CaV$_{2}$Al$_{20}$ intermetallic [Fd$\bar{3}$m] by r2SCAN -> interband ε2 (3 eV) 22, interband ε2 (5 eV) 6.7